Computed values

Formula & Space group & System & Functional & Result & experiment \\
\hline
chalcopyrite ZnGeP2 & I-42d & - & r2SCAN with independent particles and HSE06's gap & polarization-dependent absorption edge shift 0.08 eV; independent-particle electronic dielectric constant 9.93; photovoltaic efficiency limit for an absorber thickness of 500 nm 10.3 %; optical absorption coefficient α at 589 nm 0.00 per μm & electronic permittivity = 10.07 (chalcopyrite) \\
hexagonal perovskite Ba₅Nb₄O₁₅ & - & gap: own, wavelength: 589, thickness: 500 & r2SCAN with independent particles and r2SCANh's gap & polarization-dependent absorption edge shift 0.09 eV; optical absorption coefficient α at 589 nm 0.00 per μm; photovoltaic efficiency limit for an absorber thickness of 500 nm 0.0 %; independent-particle electronic dielectric constant 4.58; Abbe number 26.6 & - \\
LiNbO2 & P63/mmc & gap: own, wavelength: 589, thickness: 500 & r2SCAN with independent particles and r2SCANh's gap & polarization-dependent absorption edge shift 0.53 eV; optical absorption coefficient α at 589 nm 0.00 per μm; photovoltaic efficiency limit for an absorber thickness of 500 nm 14.3 %; independent-particle electronic dielectric constant 7.76 & - \\
CuPt-ordered GaAlAs₂ & - & - & r2SCAN with independent particles and HSE06's gap & polarization-dependent absorption edge shift 0.07 eV; independent-particle electronic dielectric constant 9.24 & - \\
Sc₂S₃ & Fddd, No. 70 & gap: G0W0, wavelength: 589, thickness: 500 & r2SCAN with independent particles and G0W0's gap & polarization-dependent absorption edge shift 0.34 eV; optical absorption coefficient α at 589 nm 0.00 per μm; photovoltaic efficiency limit for an absorber thickness of 500 nm 2.3 %; independent-particle electronic dielectric constant 6.35 & - \\
Cd₂SiO₄ & Pnma, No. 62 & gap: HSE06, wavelength: 420, thickness: 500 & r2SCAN with independent particles and HSE06's gap & polarization-dependent absorption edge shift 0.04 eV; optical absorption coefficient α at 420 nm 0.00 per μm; photovoltaic efficiency limit for an absorber thickness of 500 nm 0.0 %; independent-particle electronic dielectric constant 2.91; Abbe number 32.4 & - \\
zinc blende CdTe & - & - & r2SCAN with independent particles and G0W0's gap & polarization-dependent absorption edge shift 0.00 eV; independent-particle electronic dielectric constant 6.85; optical absorption coefficient α at 589 nm 3.97 per μm & electronic permittivity = 7.2 (zincblende, 300 K) \\
Tl₂VF₅ & P4/mmm, No. 123 & gap: own, wavelength: 193, thickness: 500 & r2SCAN with independent particles and r2SCAN's gap & polarization-dependent absorption edge shift 0.58 eV; optical absorption coefficient α at 193 nm 46.46 per μm; photovoltaic efficiency limit for an absorber thickness of 500 nm 2.4 %; independent-particle electronic dielectric constant 3.15 & - \\